Calculated properties

Calculations on cubic double perovskite AlSr2SbO6 with HSE06@PBE yield a calculated smallest direct gap of 3.582 eV.